Calculated properties

| Crystal | Case | Theory | Remark | Result |
|---|---|---|---|---|
| non-crystalline SiO₂ with 1 mol of OH per 6 mol of Si (simulation cell Si₃₆O₇₅H₆) | reaction Si-O + HF → Si-F + H-O of one molecule with one Si-O bond, a single typical 1.62 Å bond between the attacked Si (bound to 4 O) and the leaving O (bound to 2 Si, bond angle 142°) | transition-state theory on r2SCAN+rVV10 | not checked against measurements; the glass is a bond-switching model; no tunnelling or back reaction | log10 of the pre-exponential factor in s⁻¹ at 900 °C, including the zero-point contribution 12.7 |
| hydrogen-free silicon oxycarbide glass with 9 atomic percent carbon (simulated as Si₄₂C₁₀O₆₄) | reaction Si-O + H2 → Si-H + H-O of one molecule with one Si-O bond, a single typical 1.61 Å bond between the attacked Si (bound to 4 O) and the leaving O (bound to 2 Si, bond angle 129°) | transition-state theory on r2SCAN+rVV10 | not checked against measurements; the glass is a bond-switching model; the attacked bond doesn't fully break; no tunnelling or back reaction | log10 of the pre-exponential factor in s⁻¹ at 25 °C, including the zero-point contribution 13.0; log₁₀ k (k in s⁻¹, from the reactant complex, 400 °C) -4.6; log10 of the rate in s⁻¹, normalized per bond, at the equilibrium gas loading for 1 bar and 400 °C -13.5; log10 of the pre-exponential factor in s⁻¹ at 400 °C, including the zero-point contribution 12.7; log₁₀ k (k in s⁻¹, from the reactant complex, 900 °C) 2.5; log10 of the rate in s⁻¹, normalized per bond, at the equilibrium gas loading for 1 bar and 900 °C -4.9 |
| glassy SiO₂ | reaction Si-O + HCl → Si-Cl + H-O of one molecule with one Si-O bond, a single typical 1.61 Å bond between the attacked Si (bound to 4 O) and the leaving O (bound to 2 Si, bond angle 158°) | transition-state theory on r2SCAN+rVV10 | not checked against measurements; a learned potential made the glass; rough, as the saddle's unstable mode wasn't resolved; no tunnelling or back reaction | log10 of the pre-exponential factor in s⁻¹ at 25 °C, including the zero-point contribution 11.2; log₁₀ k (k in s⁻¹, from the reactant complex, 400 °C) 0.4; log10 of the rate in s⁻¹, normalized per bond, at the equilibrium gas loading for 1 bar and 400 °C -7.2; log10 of the pre-exponential factor in s⁻¹ at 400 °C, including the zero-point contribution 11.6; log₁₀ k (k in s⁻¹, from the reactant complex, 900 °C) 5.3; log10 of the rate in s⁻¹, normalized per bond, at the equilibrium gas loading for 1 bar and 900 °C -2.0 |
| porous organosilicate glass (SiCOH) with two methyl groups to three Si (modelled as Si27C18O45H54) | reaction Si-O + NH3 → Si-NH2 + H-O of one molecule with one Si-O bond, at one 1.63 Å bond picked as typical, with the attacked Si bonded to 4 O, and the leaving O to 2 Si at an angle of 137° to the bond | transition-state theory on r2SCAN+rVV10 | not checked against measurements; the glass is a bond-switching model; rough, as the saddle's unstable mode wasn't resolved; no tunnelling or back reaction | log10 of the pre-exponential factor in s⁻¹ at 25 °C, including the zero-point contribution 12.2; log₁₀ k (k in s⁻¹, from the reactant complex, 400 °C) 1.7; log10 of the rate in s⁻¹, normalized per bond, at the equilibrium gas loading for 1 bar and 400 °C -7.7; log10 of the pre-exponential factor in s⁻¹ at 400 °C, including the zero-point contribution 12.1; log₁₀ k (k in s⁻¹, from the reactant complex, 900 °C) 6.1; log10 of the rate in s⁻¹, normalized per bond, at the equilibrium gas loading for 1 bar and 900 °C -2.4 |
| hydrogenated amorphous silicon carbonitride (a-SiCN:H, 39 at.% H, Si₃₆N₂₂C₂₈H₅₄ cell) | reaction Si-CH3 + H2 → Si-H + CH4 of one molecule with one Si-CH3 bond, one bond chosen for a low TS, 1.86 Å long, coordination 3 N + 1 C at the attacked Si and 3 H + 1 Si at the leaving C, angles to the bond at that C 109°, 112°, 113° | transition-state theory on r2SCAN+rVV10 | not checked against measurements; the glass is a bond-switching model; other bonds change too; no tunnelling or back reaction | log10 of the pre-exponential factor in s⁻¹ at 25 °C, including the zero-point contribution 8.4; log₁₀ k (k in s⁻¹, from the reactant complex, 400 °C) -11.3; log10 of the rate in s⁻¹, normalized per bond, at the equilibrium gas loading for 1 bar and 400 °C -13.0; log10 of the pre-exponential factor in s⁻¹ at 400 °C, including the zero-point contribution 8.6; log₁₀ k (k in s⁻¹, from the reactant complex, 900 °C) -3.0; log10 of the rate in s⁻¹, normalized per bond, at the equilibrium gas loading for 1 bar and 900 °C -4.6 |
| borosilicate glass with an atomic ratio B:Si = 4:15 (modeled as Si₃₀B₈O₇₂) | reaction B-O + NH3 → B-NH2 + H-O of one molecule with one B-O bond, single site chosen for a low-energy product: bond length 1.37 Å, B under attack with 3 O neighbors, departing O with 2 B neighbors and a bond angle of 130° | transition-state theory on r2SCAN+rVV10 | not checked against measurements; the glass is a bond-switching model; no tunnelling or back reaction | log10 of the pre-exponential factor in s⁻¹ at 25 °C, including the zero-point contribution 14.7; log₁₀ k (k in s⁻¹, from the reactant complex, 400 °C) 3.4; log10 of the rate in s⁻¹, normalized per bond, at the equilibrium gas loading for 1 bar and 400 °C 1.9; log10 of the pre-exponential factor in s⁻¹ at 400 °C, including the zero-point contribution 13.8; log₁₀ k (k in s⁻¹, from the reactant complex, 900 °C) 7.5; log10 of the rate in s⁻¹, normalized per bond, at the equilibrium gas loading for 1 bar and 900 °C 3.4 |
| 7 at.% F-doped silica glass (SiOF) modeled as Si₃₆F₈O₆₈ | reaction Si-F + HCl → Si-Cl + HF of one molecule with one Si-F bond, attack at Si bearing 1 F and 3 O, leaving F attached to 1 Si, at one 1.58 Å bond selected for a low-energy product | transition-state theory on r2SCAN+rVV10 | not checked against measurements; the glass is a bond-switching model; no tunnelling or back reaction | log10 of the pre-exponential factor in s⁻¹ at 900 °C, including the zero-point contribution 11.4 |
| phosphosilicate glass with one P to eight Si (modelled as Si32P4O74) | reaction P-O + H2O → P-OH + H-O of one molecule with one P-O bond, at one 1.58 Å bond picked for a low transition state and for a low product, with the attacked P bonded to 4 O, and the leaving O to 1 P and 1 Si at an angle of 147° to the bond | transition-state theory on r2SCAN+rVV10 | not checked against measurements; the glass is a bond-switching model; the highest of 2 saddles; the H passes by way of another atom; a higher saddle may lie on the way; no tunnelling or back reaction | log10 of the pre-exponential factor in s⁻¹ at 25 °C, including the zero-point contribution 14.1; log₁₀ k (k in s⁻¹, from the reactant complex, 400 °C) 3.6; log10 of the rate in s⁻¹, normalized per bond, at the equilibrium gas loading for 1 bar and 400 °C -0.3; log10 of the pre-exponential factor in s⁻¹ at 400 °C, including the zero-point contribution 13.1; log₁₀ k (k in s⁻¹, from the reactant complex, 900 °C) 7.3; log10 of the rate in s⁻¹, normalized per bond, at the equilibrium gas loading for 1 bar and 900 °C 2.1 |
| OSG (SiCOH) with a Si-CH₂-Si to Si-O-Si ratio of 1:3 (Si₃₂C₁₆O₄₈H₃₂ cell) | reaction Si-O + NH3 → Si-NH2 + H-O of one molecule with one Si-O bond, attack at the Si of one SiO2C2 unit, 1.64 Å bond taken as typical, leaving O shared by 2 Si with a bridging angle of 131° | transition-state theory on r2SCAN+rVV10 | not checked against measurements; the glass is a bond-switching model; rough, as the saddle's unstable mode wasn't resolved; no tunnelling or back reaction | log10 of the pre-exponential factor in s⁻¹ at 25 °C, including the zero-point contribution 11.7; log₁₀ k (k in s⁻¹, from the reactant complex, 400 °C) -5.7; log10 of the rate in s⁻¹, normalized per bond, at the equilibrium gas loading for 1 bar and 400 °C -10.7; log10 of the pre-exponential factor in s⁻¹ at 400 °C, including the zero-point contribution 11.4; log₁₀ k (k in s⁻¹, from the reactant complex, 900 °C) 1.5; log10 of the rate in s⁻¹, normalized per bond, at the equilibrium gas loading for 1 bar and 900 °C -3.8 |
| borophosphosilicate glass with three B and two P to 14 Si (modelled as Si28B6P4O75) | reaction Si-O + H2O → Si-OH + H-O of one molecule with one Si-O bond, at one 1.62 Å bond picked for a low transition state, with the attacked Si bonded to 4 O, and the leaving O to 2 Si at an angle of 133° to the bond | transition-state theory on r2SCAN+rVV10 | not checked against measurements; the glass is a bond-switching model; no tunnelling or back reaction | log10 of the pre-exponential factor in s⁻¹ at 25 °C, including the zero-point contribution 14.9; log₁₀ k (k in s⁻¹, from the reactant complex, 400 °C) 4.1; log10 of the rate in s⁻¹, normalized per bond, at the equilibrium gas loading for 1 bar and 400 °C 2.4; log10 of the pre-exponential factor in s⁻¹ at 400 °C, including the zero-point contribution 13.9; log₁₀ k (k in s⁻¹, from the reactant complex, 900 °C) 8.0; log10 of the rate in s⁻¹, normalized per bond, at the equilibrium gas loading for 1 bar and 900 °C 3.5 |
| amorphous hydrogenated silicon carbide (a-SiC:H) containing 42 at.% hydrogen (Si₄₀C₄₄H₆₀ model) | reaction Si-C + HF → Si-F + H-C of one molecule with one Si-C bond, at a representative 1.95 Å Si–C bond, with the attacked Si coordinated by 1 H and 3 C, and the leaving C by 4 Si at 108°, 109° and 110° to that bond | transition-state theory on r2SCAN+rVV10 | not checked against measurements; the glass is a bond-switching model; the highest of 2 saddles; a higher saddle may lie on the way; no tunnelling or back reaction | log10 of the pre-exponential factor in s⁻¹ at 900 °C, including the zero-point contribution 12.2 |
| amorphous SiN:H containing 20 at.% hydrogen (modeled as Si₄₄N₆₂H₂₆) | reaction Si-N + HF → Si-F + H-N of one molecule with one Si-N bond, single typical site: bond length 1.76 Å, Si under attack with 4 N neighbors, departing N with 3 Si neighbors and angles to the bond of 120° and 122° | transition-state theory on r2SCAN+rVV10 | not checked against measurements; the glass is a bond-switching model; the highest of 2 saddles; rough, as the saddle's unstable mode wasn't resolved; the attacked bond doesn't fully break; a higher saddle may lie on the way; no tunnelling or back reaction | log10 of the pre-exponential factor in s⁻¹ at 900 °C, including the zero-point contribution 12.4 |
| H-containing amorphous SiOCN (11 at.% H, simulated as Si₄₀O₄₀N₁₈C₁₀H₁₄) | reaction Si-C + HF → Si-F + H-C of one molecule with one Si-C bond, Si–C scission at a site chosen as representative, 1.86 Å bond, target Si bound to 2 O, 1 N and 1 C, leaving-group C to 2 H and 2 Si at 109°, 110° and 112° to the cleaved bond | transition-state theory on r2SCAN+rVV10 | not checked against measurements; the glass is a bond-switching model; no tunnelling or back reaction | log10 of the pre-exponential factor in s⁻¹ at 900 °C, including the zero-point contribution 12.7 |
| OSG (SiCOH) with one methyl group per Si atom (modeled as Si₂₂C₂₂O₃₃H₆₆) | reaction Si-CH3 + H2O → Si-OH + CH4 of one molecule with one Si-CH3 bond, one bond chosen as representative, 1.84 Å long, coordination 3 O + 1 C at the attacked Si and 3 H + 1 Si at the leaving C, angles to the bond at that C 111°, 111°, 111° | transition-state theory on r2SCAN+rVV10 | not checked against measurements; the glass is a bond-switching model; no tunnelling or back reaction | log10 of the pre-exponential factor in s⁻¹ at 25 °C, including the zero-point contribution 13.8; log₁₀ k (k in s⁻¹, from the reactant complex, 400 °C) -4.9; log10 of the rate in s⁻¹, normalized per bond, at the equilibrium gas loading for 1 bar and 400 °C -8.0; log10 of the pre-exponential factor in s⁻¹ at 400 °C, including the zero-point contribution 12.6; log₁₀ k (k in s⁻¹, from the reactant complex, 900 °C) 2.2; log10 of the rate in s⁻¹, normalized per bond, at the equilibrium gas loading for 1 bar and 900 °C -2.3 |
| hydrogenated amorphous silicon carbonitride (a-SiCN:H, 21 at.% H, Si₄₆N₃₂C₂₆H₂₈ cell) | reaction Si-N + NH3 → Si-NH2 + H-N of one molecule with one Si-N bond, one typical scissile bond of 1.73 Å, first coordination shell of the attacked Si: 1 H, 2 N, 1 C, of the leaving N: 3 Si at 123° and 126° from the bond | transition-state theory on r2SCAN+rVV10 | not checked against measurements; the glass is a bond-switching model; other bonds change too; includes the molecule's move from another atom, where it may react more easily; the attacked bond doesn't fully break; no tunnelling or back reaction | log10 of the pre-exponential factor in s⁻¹ at 25 °C, including the zero-point contribution 15.4; log10 of the pre-exponential factor in s⁻¹ at 400 °C, including the zero-point contribution 14.2; log10 of the pre-exponential factor in s⁻¹ at 900 °C, including the zero-point contribution 13.8 |
| amorphous Al2O3 | reaction Al-O + H2S → Al-SH + H-O of one molecule with one Al-O bond, at one 1.82 Å bond picked as typical, with the attacked Al bonded to 5 O, and the leaving O to 3 Al at angles of 118° and 132° to the bond | transition-state theory on r2SCAN+rVV10 | not checked against measurements; a learned potential made the glass; other bonds change too; the attacked bond doesn't fully break; no tunnelling or back reaction | log10 of the pre-exponential factor in s⁻¹ at 25 °C, including the zero-point contribution 14.4; log10 of the pre-exponential factor in s⁻¹ at 400 °C, including the zero-point contribution 13.7; log10 of the pre-exponential factor in s⁻¹ at 900 °C, including the zero-point contribution 13.5 |